DFT results

hafnium oxide (space group Pca2₁, no. 29), (C_O–Ta_Hf) defect complex, charge 0, spin 1/2, on the O site with 3 Hf at a mean 2.10 Å, about C1 symmetry, nucleus: Hf with 6 O at 2.04 to 2.27 Å and 1 C at 2.24 Å, 2.24 Å from the atom with the most spin | DD-PBE0 on HSE06 geometries (remark: hardly checked against measurements for such a metal; this charge is never the stable one; the electron may be partly the host's own; the isotropic part lacks core polarization) | isotropic component of the ¹⁷⁷Hf hyperfine tensor -11.1 MHz | dipolar ¹⁷⁷Hf hyperfine coupling constant T (A∥ = a_iso + 2T) 0.87 MHz